Calculations on a mercury dopant on an indium site (Hg_{In}) in φ-AgIn2 (substituted fraction x = 1/16) with r²SCAN yield a substitution energy of 0.20 eV. With DFT-LDA, we obtain for a germanium dopant on a gallium site (Ge_{Ga}) (site 3 of 4) in CaNi4Ga8 [C2/m] (substituted fraction x = 1/16) (remark: doubtful: it includes the strain energy of another functional's geometry) a substitution energy of 0.56 eV. With r²SCAN, we obtain for a silver dopant on a ruthenium site (Ag_{Ru}) in Mo3Ru [Pm-3n] (substituted fraction x = 1/8) a substitution energy of 1.64 eV. With r²SCAN, we obtain for a gallium dopant on a germanium site (Ga_{Ge}) in HfTa2Ge2 [P4/mbm] (substituted fraction x = 1/12) a substitution energy of -0.15 eV. With HSE, we obtain for an indium dopant on an aluminum site (In_{Al}) in ordered Ga0.75Al0.25P [I2_12_12_1] (substituted fraction x = 1/4) (remark: doubtful: it includes the strain energy of another functional's geometry) a substitution energy of 0.97 eV. With GGA-PBEsol, we obtain for a tungsten dopant on a molybdenum site (W_{Mo}) in MoPd6Zn [P4/mmm] (substituted fraction x = 1/4) a substitution energy of -0.11 eV. Calculations on a strontium dopant on a barium site (Sr_{Ba}) (4-fold site) in Ba3YSb3 [C2/c] (substituted fraction x = 1/12) with r2SCAN+SOC (remark: doubtful: it includes the strain energy of another functional's geometry) yield a substitution energy of 0.14 eV. With GGA-PBEsol, we obtain for a rhodium dopant on a cobalt site (Rh_{Co}) (site 2 of 3) in Ti3IrCo2 [P-3m1] (substituted fraction x = 1/12) a substitution energy of -0.56 eV. With HSE, we obtain for an aluminum dopant on a silicon site (Al_{Si}) in TiRuSi [Pnma] (substituted fraction x = 1/8) a substitution energy of 1.26 eV. Calculations on S substituting for As (site 4 of 4) in Al7P3As4 [P1] (1 in 8) with GGA-PBEsol yield a substitution energy of -0.08 eV. Calculations on Zn substituting for Si in BaSi2 [P6/mmm] (1 in 24) with GGA-PBEsol yield a substitution energy of -0.47 eV. Calculations on an antimony dopant on a tellurium site (Sb_{Te}) (site 5 of 6) in MgCd2Te3 [P3m1] (substituted fraction x = 1/18) with r²SCAN yield a substitution energy of 2.38 eV. With GGA-PBEsol, we obtain for a gallium dopant on a titanium site (Ga_{Ti}) in A15 Ti3Ir (substituted fraction x = 1/24) a substitution energy of -0.36 eV. Calculations on a silicon dopant on a gallium site (Si_{Ga}) in Y5Cu4Ga [P4/mmm] (substituted fraction x = 1/4) with r²SCAN yield a substitution energy of 0.13 eV. With GGA-PBEsol, we obtain for a sodium dopant on a strontium site (Na_{Sr}) in SrPtCu4 [P-6m2] (substituted fraction x = 1/6) a substitution energy of 1.34 eV. Calculations on a gold dopant on a palladium site (Au_{Pd}) (site 1 of 2) in palladium trifluoride [P321] (substituted fraction x = 1/9) with r²SCAN yield a substitution energy of 1.27 eV.